Simulation summary

1. dissociation of aqueous [Zr(C3H2O4)2(H2O)4] into [Zr(C3H2O4)2(OH)(H2O)2]⁻, H⁺ and H2O, ligand, in any protonation state: malonate: ωB97M-V/SMD//B3LYP-D4 with 12 explicit outer waters (remark: this method missed its lab check; the method's mean absolute error on like measurements is 1.6 log units) −log Ka at 25 °C 2.5, ΔG°_rxn(25 °C) 14.4 kJ/mol
2. cubic ordered Mg0.25Zn0.75Se (space group P-43m, No. 215), Au-on-Zn substitution, atomically ordered alloy: DFT-HSE06 (remark: spin-orbit coupling matters here, and is left out; less sure for a partly filled d or f shell; a lower state may be missing; the host's gap may be too narrow) (+1/0) defect level above the top of the valence band 0.15 eV, donor ionization energy (+1/0) 2.49 eV, acceptor ionization energy (0/-1) 0.89 eV, (0/-1) defect level below the bottom of the conduction band 1.75 eV
3. argutite (GeO2), Co-on-Ge substitution, charge -2, spin 3/2, about D2h symmetry, nucleus: O with 3 Ge at 1.87 to 1.90 Å, 4.46 Å from the atom with the most spin, mean of 8 alike: r2SCAN on HSE06 geometries (remark: in a test radical the isotropic part was over 25% off the all-electron value) ¹⁷O hyperfine coupling (Axx + Ayy + Azz)/3 -0.73 MHz, ¹⁷O dipolar hyperfine coupling T (A∥ = a_iso + 2T) -0.24 MHz
4. cubic O3Sc2, Al–F defect pair (Al_Sc–F_O), charge 0, C1 symmetry, atom: the defect's Al, with 5 O and 1 F as neighbours: RPBE at r2SCAN's lattice highest local vibrational mode (LVM) frequency with only this atom allowed to move 423 cm-1
5. polar orthorhombic HfO2(001) thin film (space group Pca2_1) with silicon-terminated NiSi2(001) top and bottom electrodes shorted together, 8-cation-layer film, CaF2-type NiSi2 electrodes strained to the film's lattice, monodomain, sharp interfaces, polarization referenced to the cubic fluorite phase: LDA on r2SCAN+rVV10 geometries (remark: the same calculation in r2SCAN+rVV10 missed its lab check; the electrode is strained by up to 6.7%; an electrode reconstructed; includes any change in the interface's bonding) change in electron Schottky barrier height on polarization reversal (P away from minus toward the electrode) 0.06 eV
6. amorphous In-Ga-Zn oxide (In:Ga:Zn = 2:1:2), In atom (neighbours O at 2.17, 2.18, 2.18, 2.22, 2.22 and 2.43 Å; nearest metal In at 3.09 Å; 3.34 Å from the defect) at interstitial H (charge +1; as a hydroxyl; nearest metals Ga at 2.4 Å, Zn at 2.4 Å, Ga at 2.9 Å, Zn at 3.0 Å and In at 3.3 Å): HSE06 on r2SCAN geometries (remark: such values missed their lab check, which had only other elements; a learned potential made the glass; the sign means little, as η is near 1) ¹¹⁵In nuclear quadrupole coupling constant (C_Q) 160 MHz, EFG asymmetry parameter η 0.97
7. cubic O3Y2 (space group Ia-3, No. 206), Si–vacancy defect pair (Si_Y–V_O), charge +2, spin 1/2, on the Y site with 6 O at a mean 2.28 Å, about C1 symmetry, nucleus: Y with 5 O at 2.19 to 2.46 Å, with the most spin: PBEsol on HSE06 geometries (remark: hardly checked against measurements for such a metal; the orbital term is left out, and may be large; the isotropic part lacks core polarization) A_iso(⁸⁹Y) -84.5 MHz, A_dip(⁸⁹Y) (A∥ = A_iso + 2A_dip) -5.47 MHz
8. a regular Si-O bond near the interface of SiO2 on the polar faces of Al0.25Ga0.75N, 1.4 Å into the amorphous SiO2 from interface 2, the N face, (000-1), of Al0.25Ga0.75N against SiO2, total charge 0, reaction: Si-O + H2 → Si-H + H-O: RPBE (remark: one path at one site in one model; the bonds that change differ from those named; the products have a lower arrangement; not checked against measurements) reverse reaction barrier 1.40 eV
9. SiH2Cl2-adsorbed slab of hydroxylated tetragonal SrTiO3(001), SrO-ended, with 3.3/nm² OH bridging pairs of Sr and 3.3/nm² lattice OH, molecular adsorbate, areal density 0.83 nm⁻²: r2SCAN+rVV10 (remark: partly dissociated, with a bond stretched by over 18%; the real surface's reconstruction is left out; the surface is metastable, as it has a lower form; at best metastable, as a reacted form is lower in r2SCAN+rVV10; a bond of the surface opens) E_def,surf 1.56 eV, energy cost of distorting the adsorbate from its free geometry to its adsorbed geometry 3.67 eV, interaction energy (E_int) of the distorted fragments, adsorbate and surface -7.85 eV, dispersion component of the adsorption energy from the nonlocal correlation functional -0.38 eV, change in vibrational zero-point energy (ZPE) due to adsorption 0.07 eV, highest-frequency harmonic mode of the adsorbate 1964 cm-1
10. adsorbate-free AlN(10-10), reaction In(CH3)3(g) → In(CH3)2* + CH3* (dissociative adsorption; In(CH3)2 goes to the N atom and CH3 to the Al atom) at two top atoms that face each other across a trough (bare Al and bare N), 1.23 nm² slab cell: rev-vdW-DF2//r2SCAN+rVV10 (remark: not checked against measurements) adsorption energy before reaction (negative if bound) -1.98 eV, reaction energy ΔE, separated reactants → product -2.20 eV
11. Ge(100) 2×1 with both atoms of every dimer bearing one H, etch step (*Ge)GeBr3 + Br(g) → *Ge• + GeBr4(g) (Br• breaking the last Ge-Ge back bond; once the site has reacted with 2 HBr), lateral cell area of 1.28 nm²: HSE06-D3(BJ)//r2SCAN+rVV10 (remark: not checked against measurements; its electronic state is in doubt; without the halogen atom's spin-orbit coupling) ΔE_rxn (separated reactants → adsorbed products, before desorption) -1.29 eV
12. amorphous In-Zn-O with In:Zn = 1:5, O atom (bonded to 4 Zn; 3.68 Å from the defect) at interstitial H (charge -1; as H on metal; nearest metals Zn at 1.7 Å, Zn at 1.8 Å, Zn at 2.2 Å, Zn at 2.7 Å and Zn at 2.7 Å): DFT-r2SCAN (remark: such values missed their lab check; a learned potential made the glass; usually not the lowest form at this charge; the sign means little, as η is near 1) nuclear quadrupole coupling constant C_Q of ¹⁷O -2.16 MHz, EFG asymmetry parameter η 0.91
13. Mo (space group Im-3m, No. 229), ordered Ir-for-Mo substitution (1 per 16 Mo sites), Mo15Ir cell in Pm-3m, no net charge, uniaxial-stress tension in [100], other stress components zero: DFT-r2SCAN [010] lateral strain at a longitudinal tensile strain of 12.5% -3.7 %, [010] lateral strain at a longitudinal tensile strain of 13.8% -4.2 %, [010] lateral strain at a longitudinal tensile strain of 15% -4.8 %
14. HfO2 (space group Pca21), W on Hf's site, charge -2, spin 1, about C1 symmetry, nucleus: O with 3 Hf at 2.02 to 2.76 Å and 1 W at 2.09 Å, 2.09 Å from the atom with the most spin: r2SCAN on HSE06 geometries (remark: this charge is never the stable one; the electron may be partly the host's own) CQ(¹⁷O) -2.54 MHz, Voronoi atomic spin population ρ 0.071 electrons
15. gaseous BH2(vinyl), name: vinylborane: binary-encounter-Bethe (BEB) theory on G0W0 levels//ωB97X-D3(BJ) (remark: not checked against measurements) electron-impact ionization rate constant (Maxwellian EEDF, Te = 2 eV) 1.4e-16 m³/s, electron-impact ionization rate constant (Maxwellian EEDF, Te = 3 eV) 1.3e-15 m³/s, electron-impact ionization rate constant (Maxwellian EEDF, Te = 5 eV) 9.7e-15 m³/s, electron-impact ionization rate constant (Maxwellian EEDF, Te = 10 eV) 5.4e-14 m³/s
16. bare W(110), C atom (bonded to 3 C, and to W of the surface) of intact adsorbed (2,4-dimethylpentadienyl)(ethylcyclopentadienyl)ruthenium, coverage 0.88 per nm²: PBEsol ΔSCF on r2SCAN+rVV10 geometries (remark: not checked against measurements; partly dissociated, with a bond stretched by over 18%) core-level C 1s binding-energy shift (relative to C bonded to 3 C and Ru in gaseous Ru(EtCp)(dmpd), 1.43, 1.43, 1.51 and 2.15 Å from its heavy neighbours, after adding the adsorbate-free surface's work function) -1.13 eV
17. InGaZnO4 (space group P2/m), N on O's site next to N on O's site, Ga and Zn ordered in rows, charge +1, spin 1/2, on the O site with 2 Ga and 2 Zn at a mean 1.99 Å and the O site with 2 Ga and 2 Zn at a mean 1.99 Å, about C2h symmetry, nucleus: In with 6 O at 2.17 to 2.22 Å, 5.34 Å from the atom with the most spin, mean of 4 alike: DFT-HSE06 (remark: the isotropic part lacks core polarization) principal ¹¹⁵In hyperfine coupling constant of smallest magnitude 1.10 MHz, A(¹¹⁵In) principal value (second largest in magnitude) 1.16 MHz, A(¹¹⁵In) principal value (largest in magnitude) 1.71 MHz
18. gas-phase oxidative addition Ru(CH3)Cp(CO) + H2O → RuH(CH3)Cp(OH)(CO): ωB97X-D3(BJ) (remark: the path may end in a higher isomer of the product) O–H distance in the product (broken bond) 3.31 Å, O–H Mayer bond order in the product (broken bond) 0.00, product Ru-O bond length (bond formed by the reaction) 2.03 Å, MBO of the newly formed Ru–O bond in the product 0.82, product Ru-H bond length (bond formed by the reaction) 1.56 Å, MBO of the newly formed Ru–H bond in the product 0.78
19. SiH3CH3* → CH3* + SiH3* on C54-TiSi2(111) (Si-terminated) with 4.4 CH3CH(CH3)O/nm² preadsorbed, simulation cell of 1.36 nm² in the surface plane: harmonic transition-state theory on rev-vdW-DF2 (remark: this method missed its lab check on clean surfaces' barriers; the surface itself rearranges; the layer rearranges into a lower form than its reference; an adsorbed state may be short-lived; the layer has a lower arrangement that the search missed; counts from the reactant's rearranged layer; the top may be too high, as its layer is in a higher form than the reactant's; the search may have missed a lower arrangement of the layer) log10 of the forward rate coefficient in s⁻¹ at 200 °C -10.8, log10 of the forward rate coefficient in s⁻¹ at 300 °C -7.4, log10 of the forward rate coefficient in s⁻¹ at 400 °C -4.9
20. tetragonal Al3Ru2 (space group I4/mmm, No. 139), Fe-on-Al substitution, most favorable crystallographically distinct site: PBEsol on r2SCAN geometries (remark: not checked against measurements) solution energy of Fe relative to bulk Fe and bulk Al 1.59 eV
21. amorphous In-Zn-O with In:Zn = 1:2, Zn atom (bonded to 4 O; 3.73 Å from the defect) at interstitial H (charge -1; as H on metal; nearest metals Zn at 1.7 Å, Zn at 1.7 Å, Zn at 2.6 Å, Zn at 2.7 Å and Zn at 2.9 Å): DFT-r2SCAN (remark: not checked against measurements; a learned potential made the glass; usually not the lowest form at this charge; includes a lasting rearrangement of the glass; without the cell's charged background, about 0.2 eV higher per unit of positive charge; with the core hole its sign may differ) initial-state Zn 1s core-level binding energy shift relative to the Zn average in the defect-free film -0.28 eV, Zn 1s binding energy shift in the initial-state approximation, relative to the same atom without the defect 0.04 eV
22. beta-Ga2O3 (space group C2/m, No. 12), Li–vacancy defect pair (Li_Ga–V_O), charge +2, spin 1, on the Ga site with 4 O at a mean 1.84 Å and the O site with 3 Ga at a mean 1.91 Å, about Cs symmetry, nucleus: Li with 3 O at 1.76 to 1.84 Å, part of the defect, 1.84 Å from the atom with the most spin: DFT-HSE06 ⁷Li A-tensor eigenvalue with the smallest absolute value -1.00 MHz, intermediate-magnitude principal value of the ⁷Li hyperfine tensor -5.77 MHz, largest-magnitude principal value of the ⁷Li hyperfine tensor -7.52 MHz
23. amorphous In-Zn-O with In:Zn = 1:1, O atom (neighbours Zn at 1.85 Å (which has 3 O), Zn at 2.01 Å (4 O), Zn at 2.07 Å (4 O), In at 2.09 Å (5 O); 3.67 Å from the defect) at an O vacancy (charge +2; the missing O was bonded to 1 In and 2 Zn; nearest metals Zn at 2.0 Å, In at 2.1 Å, Zn at 2.4 Å, Zn at 3.4 Å and Zn at 3.4 Å), broadened by 1 eV, energy scale aligned to the experimental peak of ZnO: r2SCAN with a full core hole (remark: not checked against measurements; a learned potential made the glass; includes a lasting rearrangement of the glass) O K-edge absorption cross section at the 1st of 4 peaks 0.88 Mb, σ_peak (O K-edge, 2nd of 4 peaks) 0.89 Mb, oxygen K-edge X-ray absorption cross section at peak 3 of 4 0.49 Mb, σ_peak (O K-edge, peak 4 of 4) 0.50 Mb
24. amorphous Ga-Zn-O with Ga:Zn = 1:5, Zn atom (with a share of the trapped electrons; neighbours O at 2.05, 2.06 and 2.14 Å; nearest metal Zn at 2.42 Å; 3.67 Å from the defect) at interstitial H (charge -1; as a hydroxyl; nearest metals Zn at 2.3 Å, Zn at 2.3 Å, Zn at 2.4 Å, Zn at 2.6 Å and Zn at 2.9 Å): DFT-r2SCAN (remark: a learned potential made the glass; it may ionize in a larger cell; metals trap two of the electrons, and in HSE06 such forms are almost never as stable as charge +1; includes a lasting rearrangement of the glass) s-electron gain inside the atomic sphere vs. the same atom with no defect 0.09